Computed values

## CaTaN2 (space group R-3m)
r²SCAN results
states at Fermi level with spin-orbit coupling: 0.31 per eV per atom
cohesive energy with spin-orbit coupling: 6.22 eV/atom

## Pd7BiP2 (palladium bismuth phosphide) (space group I4/mmm, #139)
r²SCAN results
states at Fermi level with spin-orbit coupling: 0.50 per eV per atom

## LiAc2PdO6 (lithium actinium palladium oxide) (space group P21/c, #14)
r²SCAN results
states at Fermi level with spin-orbit coupling: 0.64 per eV per atom

## Ca-Mg-Pt compound CaMgPt2 (space group Pmmm, #47)
r²SCAN results
states at Fermi level with spin-orbit coupling: 0.26 per eV per atom
cohesive energy with spin-orbit coupling: 4.33 eV/atom